Calculated properties

optB88-vdW gives TiTaSe4 (P-6m2, No. 187) a density of states within about 0.4 eV of the Fermi level of 0.595 states/eV per atom.